Calculated properties

Crystal & Space group & Case & Functional & Remark & Result \\
\hline
Cd2GeSe4 & Fmm2, orthorhombic & - & r2SCAN meta-GGA & - & computed E_gap 1.76 eV \\
BaSr & P-3m1, trigonal & - & MS0 & - & computed E_gap 0.00 eV \\
hafnium diboride (HfB2) & P-3m1, trigonal & sulfur at the boron position (S_B), substitution level 1/36 & DFT (PBEsol) & - & electronic density of states near the Fermi level (within about 0.4 eV) 0.171 states/eV per atom \\
TiRu2Ni2Al3 & Amm2, orthorhombic & cobalt at the ruthenium position (Co_Ru), Co doping level: 12.5% & r2SCAN+rVV10 & - & electronic density of states near the Fermi level (within about 0.4 eV) 0.450 states/eV per atom \\
In3Ga5TeSe7 & P3m1 & Hg substituting for Ga (site 3 of 5), 1 in 15 & DFT-LDA & doubtful & total magnetization of the cell 0.000 Bohr magnetons; largest single-site spin moment (m_max) 0.000 Bohr magnetons \\
CsCl-type VRu & - & copper at the vanadium position (Cu_V), substitution level 1/16 & DFT (PBEsol) & - & electronic density of states near the Fermi level (within about 0.4 eV) 1.291 states/eV per atom \\
Tl2PdHgCl6 & C2/m, monoclinic & (010) face, 10.2 Å thick & DFT-LDA & - & EA 5.00 eV \\
CsScCdBr6 & P312 & (11-20) surface, 3.5 Å film & DFT (PBEsol) & - & average nearest-neighbor distance 2.600 Å; film thickness (nucleus to nucleus) 3.687 Å; minimum interatomic distance 2.459 Å \\
LaPdPb & P-62m, hexagonal & - & DFT (PBEsol) & - & formation energy per atom -0.78 eV/atom \\
Ti2FeIr2PdZn2 & P-4m2 & - & BLYP & - & electronic density of states near the Fermi level (within about 0.4 eV) 0.340 states/eV per atom \\
BaPdSn3 & I4mm, tetragonal & (100) face, 9.8 Å thick & r2SCAN meta-GGA & - & computed E_gap 0.00 eV \\
Mg8Pd19AuP8 & I4/mmm, tetragonal & - & HSE06 hybrid DFT & - & electronic density of states near the Fermi level (within about 0.4 eV) 0.166 states/eV per atom \\
Hf2ZrC2N & P-3m1, trigonal & - & r2SCAN meta-GGA & - & electronic density of states near the Fermi level (within about 0.4 eV) 0.150 states/eV per atom \\
Mn2Ge & P-62m, hexagonal & (10-10) face, 11.1 Å thick & r2SCAN meta-GGA & - & computed E_gap 0.00 eV \\
SrTiPt2Al & I-4m2 & Hg substituting for Al, 1 in 5 & r2SCAN+SOC & - & substitution energy E_sub 1.27 eV \\
In4PAsSb2 & Amm2, orthorhombic & - & PET-OMAD-S (machine-learned potential) & - & G_VRH 21.80 GPa; Hill-averaged Young's modulus 56.86 GPa; Poisson's ratio (Voigt–Reuss–Hill average) 0.304; Vickers hardness (empirical model) 3.291 GPa; longitudinal wave speed cL in a polycrystal 3.754 km/s; shear sound speed (polycrystalline) 1.991 km/s \\
Zr3SnTe8 & P63mc & neutral Ar interstitial, 24-atom cell & HSE06 hybrid DFT & - & electronic density of states near the Fermi level (within about 0.4 eV) 0.290 states/eV per atom \\
HfMoGe & Pnma, orthorhombic & (100) face, 3.5 Å thick & vdW-DF2 & - & electron work function 3.45 eV \\
beta-lithium orthotantalate & C2/c, monoclinic & - & DFT (PBEsol) & - & formation energy per atom -2.58 eV/atom \\
Cs2SCl4Br2 & I4/mmm, tetragonal & - & PET-OMat-S (machine-learned potential) & - & incompressibility 11 GPa \\
Sc3BiS6 & P21/m & - & TM & - & electron band mass 1.17 m_e \\
YbAu2Si2 & I4/mmm & - & r2SCAN meta-GGA & doubtful & electronic density of states near the Fermi level (within about 0.2 eV) 0.862 states/eV per atom \\
Sr3Ca2Sb3 & P63/mcm, hexagonal & neutral antimony vacancy (V_Sb), 32-atom supercell, referenced to the pure elements & MACE-MPA-0 (machine-learned potential) & - & E_form 3.24 eV \\
calcium metagermanate perovskite & Pnma, orthorhombic & potassium at the calcium position (K_Ca), K doping level: 25% & HSE06 hybrid DFT & - & computed largest eigenvalue gap in the neighborhood of the Fermi level 2.419 eV; computed electronic gap between occupied and empty levels 0.000 eV; largest single-site spin moment (m_max) 0.156 Bohr magnetons \\